DFT results

At the r²SCAN level, the In-Cu pair (In_Hf–Cu_i) in monoclinic HfO2 (net charge 0 e) (remark: such values missed their lab check, which had only other elements) shows an initial-state Hf 4f core-level binding energy shift relative to the pristine crystal for an atom 3.0 Å from the defect center of -0.01 eV, an initial-state Hf 4f core-level binding energy shift relative to the pristine crystal for an atom 3.2 Å from the defect center of -0.06 eV, an initial-state Hf 4f core-level binding energy shift relative to the pristine crystal for an atom 3.4 Å from the defect center of 0.04 eV and an initial-state Hf 4f core-level binding energy shift relative to the pristine crystal for an atom 3.7 Å from the defect center of 0.10 eV.